When the In_Zn–N_O center in wurtzite zinc oxide in P63mc (charge +1, spin 1/2, about C1 symmetry, nucleus: Zn with 3 O at 1.96 to 1.99 Å and 1 N at 1.98 Å, 1.98 Å from the atom with the most spin) is calculated with PBEsol on HSE06 geometries, the CQ(⁶⁷Zn) is 10.1 MHz and the site spin magnetisation (Voronoi-cell integration) is 0.024 electrons. We ran PBEsol on HSE06 geometries on the Zn_Ti defect in rutile (titanium dioxide) (charge -1, spin 1/2, about Cs symmetry, nucleus: Zn with 6 O at 2.05 to 2.11 Å, part of the defect, 2.11 Å from the atom with the most spin) (remark: this charge is never the stable one) and found that its CQ(⁶⁷Zn) is 4.77 MHz and its site spin magnetisation (Voronoi-cell integration) is 0.001 electrons. When the Al_Ga–Zn_Ga center in α-gallium nitride (charge 0, spin 1/2, about C1 symmetry, nucleus: Zn with 4 N at 1.98 to 2.24 Å, part of the defect, 2.24 Å from the atom with the most spin) is calculated with PBEsol on HSE06 geometries, the CQ(⁶⁷Zn) is 38.5 MHz and the site spin magnetisation (Voronoi-cell integration) is 0.034 electrons.